Computed values

PBE+D3(BJ) gives Va<sub>K</sub>[0] (10-fold site) in K<sub>4</sub>CdP<sub>2</sub> (#166) (28-atom cell) a total magnetic moment per cell of 1 μB and a largest local spin magnetic moment μ<sub>spin</sub> of 0.172 μB.
r²SCAN predicts that N<sub>O</sub> in Mg<sub>2</sub>ZrO<sub>4</sub> (#122) (12.5% N) has a total magnetic moment per cell of 1 μB and a largest local spin magnetic moment μ<sub>spin</sub> of 0.638 μB.
LDA gives Sn<sub>P</sub> in ordered GaP<sub>0.2</sub>As<sub>0.8</sub> (#160) (1 in 4) (remark: doubtful) a total magnetic moment per cell of 0.353 μB and a largest local spin magnetic moment μ<sub>spin</sub> of 0.089 μB.
WC gives Va<sub>In</sub>[0] (site 3 of 3) in In<sub>6</sub>P<sub>3</sub>As<sub>2</sub>Sb (#115) (24-atom cell) (remark: doubtful) a total magnetic moment per cell of 0.496 μB and a largest local spin magnetic moment μ<sub>spin</sub> of 0.070 μB.
PBEsol+D3(BJ) predicts that Va<sub>Hg</sub>[0] (site 2 of 2) in CdHgZnS<sub>3</sub> (#156) (36-atom cell) (remark: doubtful: the moment doesn't fit the electron count, so bands are partly filled on this k-mesh) has a total magnetic moment per cell of 0.878 μB and a largest local spin magnetic moment μ<sub>spin</sub> of 0.190 μB.
r²SCAN predicts that Bi<sub>Sn</sub> in dolomite-type SrB<sub>2</sub>SnO<sub>6</sub> (1 in 4) has a total magnetic moment per cell of 1 μB and a largest local spin magnetic moment μ<sub>spin</sub> of 0.130 μB.
PBE predicts that Sb<sub>Mg</sub> in MgTe (#216) (12.5% Sb) (remark: doubtful: the moment doesn't fit the electron count, so bands are partly filled on this k-mesh) has a total magnetic moment per cell of 0.876 μB and a largest local spin magnetic moment μ<sub>spin</sub> of 0.222 μB.
PBEsol gives Va<sub>Nb</sub>[0] in NbCo<sub>2</sub> (#227) (24-atom cell) (remark: doubtful) a total magnetic moment per cell of 0.005 μB, a largest local spin magnetic moment μ<sub>spin</sub> of 0.000 μB and a near-E<sub>F</sub> spin polarization of -5.44 %.
revPBE predicts that Sb substituting for Ni (site 2 of 2) in Ni2HfTiO6 (R3) (1 in 8) has a total magnetic moment per cell of 13 μB and a largest local spin magnetic moment μ<sub>spin</sub> of 1.546 μB.
LDA predicts that Pb<sub>Ga</sub> (next to 3 As and 1 P) in CuPt-ordered GaP<sub>0.5</sub>As<sub>0.5</sub> (1 in 14) (remark: doubtful) has a total magnetic moment per cell of 0.000 μB and a largest local spin magnetic moment μ<sub>spin</sub> of 0.000 μB.
r²SCAN gives F<sub>O</sub> (4-fold site) in Mn<sub>2</sub>V<sub>2</sub>O<sub>7</sub> (#12) (1 in 21) a total magnetic moment per cell of 31 μB and a largest local spin magnetic moment μ<sub>spin</sub> of 3.863 μB.
PBEsol predicts that a neutral P interstitial in GaP (R-3m) (28-atom cell) (remark: doubtful) has a total magnetic moment per cell of 0.393 μB and a largest local spin magnetic moment μ<sub>spin</sub> of 0.046 μB.
LDA gives Mn substituting for Si (next to 4 Si) in Si5C3 (P-43m) (1 in 20) (remark: doubtful: the moment doesn't fit the electron count, so bands are partly filled on this k-mesh) a total magnetic moment per cell of 1.963 μB and a largest local spin magnetic moment μ<sub>spin</sub> of 1.925 μB.
AM05 predicts that H<sub>i</sub>[0] in NaCl-type BaTe (32-atom cell) has a total magnetic moment per cell of 1 μB and a largest local spin magnetic moment μ<sub>spin</sub> of 0.156 μB.
PBEsol predicts that Te<sub>Br</sub> in ordered CsI<sub>0.5</sub>Br<sub>0.5</sub> (#123) (1 in 8) has a total magnetic moment per cell of 0.998 μB.
PBE gives Va<sub>N</sub>[0] (site 3 of 3) in ordered Sc<sub>0.6</sub>In<sub>0.4</sub>N (#166) (30-atom cell) (remark: doubtful) a total magnetic moment per cell of 0.421 μB and a largest local spin magnetic moment μ<sub>spin</sub> of 0.048 μB.
BLYP predicts that Zn at the B position in CaB₂H₈ (P4₂/m) (12.5% Zn doping) has a total magnetic moment per cell of 1 μB and a largest local spin magnetic moment μ<sub>spin</sub> of 0.201 μB.
PBEsol gives Nb<sub>Mo</sub> in ordered W<sub>0.5</sub>Mo<sub>0.5</sub>O<sub>3</sub> (#103) (1 in 4) (remark: doubtful: the moment doesn't fit the electron count, so bands are partly filled on this k-mesh) a total magnetic moment per cell of 0.537 μB and a largest local spin magnetic moment μ<sub>spin</sub> of 0.062 μB.
PBEsol+D3(BJ) gives C<sub>N</sub> (next to 1 Si) in ZnSiN<sub>2</sub> (#156) (1 in 18) (remark: doubtful: the moment doesn't fit the electron count, so bands are partly filled on this k-mesh) a total magnetic moment per cell of 0.765 μB and a largest local spin magnetic moment μ<sub>spin</sub> of 0.110 μB.
SCAN gives Va<sub>Mg</sub>[0] in MgZnGe<sub>2</sub>O<sub>6</sub> (#146) (40-atom cell) a total magnetic moment per cell of 2 μB and a largest local spin magnetic moment μ<sub>spin</sub> of 0.172 μB.
PBEsol gives Va<sub>Mn</sub>[0] (site 2 of 2) in Mn<sub>3</sub>NiF<sub>8</sub> (#10) (24-atom cell) a total magnetic moment per cell of 11 μB and a largest local spin magnetic moment μ<sub>spin</sub> of 4.210 μB.
HSEsol gives a neutral Al vacancy (next to 3 As and 1 Sb) in In3Al2As3Sb2 (Cm) (30-atom cell) (remark: doubtful) a total magnetic moment per cell of 0.499 μB and a largest local spin magnetic moment μ<sub>spin</sub> of 0.063 μB.
r²SCAN predicts that C<sub>N</sub> (site 2 of 8) in SnGe<sub>2</sub>Si<sub>3</sub>N<sub>8</sub> (#6) (12.5% C) (remark: doubtful) has a total magnetic moment per cell of 0.250 μB and a largest local spin magnetic moment μ<sub>spin</sub> of 0.094 μB.
PBEsol predicts that Cd<sub>In</sub> in InF<sub>3</sub> (#167) (1 in 8) (remark: doubtful) has a total magnetic moment per cell of 1 μB and a largest local spin magnetic moment μ<sub>spin</sub> of 0.129 μB.
LDA predicts that a neutral Cu interstitial in CsRbPdCl6 (F-43m) (36-atom cell) (remark: doubtful: the moment doesn't fit the electron count, so bands are partly filled on this k-mesh) has a total magnetic moment per cell of 0.745 μB and a largest local spin magnetic moment μ<sub>spin</sub> of 0.364 μB.
PBEsol gives Va<sub>Se</sub>[0] in VSeO<sub>4</sub> (#14) (48-atom cell) a total magnetic moment per cell of 4 μB and a largest local spin magnetic moment μ<sub>spin</sub> of 0.574 μB.
r²SCAN gives Fe<sub>Ga</sub> (site 2 of 3) in ordered In<sub>0.25</sub>Ga<sub>0.75</sub>As (#160) (1 in 12) (remark: doubtful: the moment doesn't fit the electron count, so bands are partly filled on this k-mesh) a total magnetic moment per cell of 4.895 μB and a largest local spin magnetic moment μ<sub>spin</sub> of 3.578 μB.
PBE+D4 gives a neutral Br interstitial in CsAlBr4 (Pnma) (24-atom cell) a total magnetic moment per cell of 1 μB and a largest local spin magnetic moment μ<sub>spin</sub> of 0.440 μB.
PBE predicts that Va<sub>Zn</sub>[0] in ordered Mg<sub>0.5</sub>Zn<sub>0.5</sub>O (#166) (28-atom cell) has a total magnetic moment per cell of 1.999 μB and a largest local spin magnetic moment μ<sub>spin</sub> of 0.156 μB.
PBEsol gives Sb substituting for Mg in MgZnSe2 (P63mc) (12.5% Sb) (remark: doubtful: the moment doesn't fit the electron count, so bands are partly filled on this k-mesh) a total magnetic moment per cell of 0.890 μB and a largest local spin magnetic moment μ<sub>spin</sub> of 0.189 μB.
PBE gives C<sub>N</sub> (next to 1 Ga and 3 In) in ordered In<sub>0.5</sub>Ga<sub>0.5</sub>N (#156) (1 in 18) (remark: doubtful: the moment doesn't fit the electron count, so bands are partly filled on this k-mesh) a total magnetic moment per cell of 0.819 μB and a largest local spin magnetic moment μ<sub>spin</sub> of 0.213 μB.
PBE gives Va<sub>N</sub>[0] (site 2 of 8) in ordered Ge<sub>1.5</sub>Si<sub>1.5</sub>N<sub>4</sub> (#6) (28-atom cell) (remark: doubtful) a total magnetic moment per cell of 0.970 μB.